Compound & Case & Theory & Remark & Result \\
\hline
amorphous In-Ga-Zn oxide (In:Ga:Zn = 3:2:1) & O atom (bonded to 2 In and 1 Ga at 1.85 to 2.10 Å), defect-free, quenched sample 4 & DFT (r2SCAN) & such values missed their lab check; a learned potential made the glass & ¹⁷O NMR quadrupolar coupling parameter C_Q 5.84 MHz; electric field gradient asymmetry parameter 0.47 \\
amorphous Ga-Zn mixed oxide with a molar Ga-to-Zn ratio of 2:1 & O atom (bonded to 2 Ga and 1 Zn at 1.80 to 2.10 Å) (the higher in coupling of 2 such), quenched structure 7, no defects & DFT (r2SCAN) & such values missed their lab check; a learned potential made the glass & ¹⁷O NMR quadrupolar coupling parameter C_Q 5.05 MHz; electric field gradient asymmetry parameter 0.46 \\
amorphous In-Ga oxide (In:Ga = 2:1) & O atom (bonded to 4 In; 3.21 Å from the defect) at interstitial H (charge -1; as a hydroxyl; nearest metals In at 2.4 Å, In at 2.5 Å, In at 2.5 Å, In at 2.9 Å and Ga at 3.2 Å) & LAK on r2SCAN geometries & such values missed their lab check; a learned potential made the glass; it may ionize in a larger cell; metals trap two of the electrons, and in HSE06 such forms are almost never as stable as charge +1; includes a lasting rearrangement of the glass; the sign means little, as η is near 1 & ¹⁷O NMR quadrupolar coupling parameter C_Q -2.08 MHz \\
amorphous In-Ga mixed oxide with a molar In-to-Ga ratio of 1:2 & O atom (bonded to 1 In and 2 Ga at 1.83 to 2.09 Å) (the 2nd highest in coupling of 3 such), quenched structure 6, no defects & HSE06 on r2SCAN geometries & such values missed their lab check; a learned potential made the glass & ¹⁷O NMR quadrupolar coupling parameter C_Q 5.74 MHz \\
amorphous In-Zn mixed oxide with a molar In-to-Zn ratio of 5:1 & O atom (bonded to 2 In and 2 Zn; 3.13 Å from the defect) at an O vacancy holding one H (charge +1; as H on metal; the missing O was bonded to 4 In; nearest metals In at 2.0 Å, In at 2.4 Å, In at 2.4 Å, In at 2.9 Å and In at 3.4 Å) & DFT (r2SCAN) & such values missed their lab check; a learned potential made the glass & ¹⁷O NMR quadrupolar coupling parameter C_Q -2.12 MHz; electric field gradient asymmetry parameter 0.43 \\
amorphous In-Ga mixed oxide with a molar In-to-Ga ratio of 3:1 & O atom (bonded to 3 In and 1 Ga at 1.96 to 2.24 Å), quenched structure 8, no defects & HSE06 on r2SCAN geometries & such values missed their lab check; a learned potential made the glass & ¹⁷O NMR quadrupolar coupling parameter C_Q -3.15 MHz \\
amorphous In-Zn mixed oxide with a molar In-to-Zn ratio of 1:3 & O atom (bonded to 1 In and 3 Zn at 1.87 to 2.23 Å), quenched structure 7, no defects & HSE06 on r2SCAN geometries & such values missed their lab check; a learned potential made the glass; the sign means little, as η is near 1 & ¹⁷O NMR quadrupolar coupling parameter C_Q -2.76 MHz \\
amorphous In-Ga-Zn oxide (In:Ga:Zn = 2:3:1) & O atom (bonded to 2 In and 1 Zn at 1.95 to 2.08 Å), defect-free, quenched sample 4 & DFT (r2SCAN) & such values missed their lab check; a learned potential made the glass & ¹⁷O NMR quadrupolar coupling parameter C_Q 3.47 MHz; electric field gradient asymmetry parameter 0.67 \\
amorphous In-Ga mixed oxide with a molar In-to-Ga ratio of 1:1 & O atom (bonded to 2 In and 1 Ga at 1.85 to 2.13 Å) (the higher in coupling of 2 such), quenched structure 8, no defects & DFT (r2SCAN) & such values missed their lab check; a learned potential made the glass & ¹⁷O NMR quadrupolar coupling parameter C_Q 5.12 MHz; electric field gradient asymmetry parameter 0.05 \\
amorphous Ga$_{2}$O$_{3}$ (a-Ga$_{2}$O$_{3}$) & O atom (bonded to 3 Ga; 2.90 Å from the defect) at an O vacancy (charge 0; the missing O was bonded to 3 Ga; nearest metals Ga at 1.4 Å, Ga at 1.7 Å, Ga at 2.3 Å, Ga at 3.0 Å and Ga at 3.6 Å) & DFT (r2SCAN) & such values missed their lab check; a learned potential made the glass & ¹⁷O NMR quadrupolar coupling parameter C_Q 5.35 MHz; electric field gradient asymmetry parameter 0.34 \\
amorphous Ga-Zn mixed oxide with a molar Ga-to-Zn ratio of 5:1 & O atom (bonded to 3 Ga at 1.82 to 1.89 Å), quenched structure 3, no defects & HSE06 on r2SCAN geometries & such values missed their lab check; a learned potential made the glass & ¹⁷O NMR quadrupolar coupling parameter C_Q 4.18 MHz \\
amorphous In-Zn mixed oxide with a molar In-to-Zn ratio of 2:1 & O atom (bonded to 3 In; 3.44 Å from the defect) at an O vacancy holding one H (charge +1; as H on metal; the missing O was bonded to 3 In; nearest metals In at 2.0 Å, In at 2.3 Å, In at 2.4 Å, In at 3.1 Å and In at 3.2 Å) & DFT (r2SCAN) & such values missed their lab check; a learned potential made the glass; the structure isn't a minimum in HSE06 & ¹⁷O NMR quadrupolar coupling parameter C_Q 5.65 MHz; electric field gradient asymmetry parameter 0.37 \\